m-hafnium oxide, C–Ba complex (C_O–Ba_Hf), charge +1, spin 1/2, on the O site with 3 Hf at a mean 2.08 Å, about C1 symmetry, nucleus: Hf with 6 O at 2.07 to 2.22 Å and 1 C at 2.37 Å, 2.37 Å from the atom with the most spin / r2SCAN on HSE06 geometries (remark: this charge is never the stable one; the isotropic part lacks core polarization) / isotropic ¹⁷⁷Hf hyperfine coupling a -21.7 MHz / axial ¹⁷⁷Hf hyperfine coupling b (A∥ = a + 2b) 1.71 MHz